Calculated properties

CrCo₅As [P4/mmm, no. 123] | PBEsol+DMFT | largest lasting moment of a d shell in the paramagnet 0.518 μB | largest instantaneous moment of a d shell 2.112 μB